Q: What does r2SCAN+U+rVV10 give for NiC4O4·6H2O (space group P2_1/c)?
A: The mean atomic volume is 8 Å^3/atom.

Task: estimate the r2SCAN meta-GGA result for Nb4AuSnB2 (space group P-6m2).
Answer: CIELAB lightness L* 74, CIELAB a* (+ red, − green) 1, b* coordinate in CIELAB colour space -2 and CIELAB chroma C* 3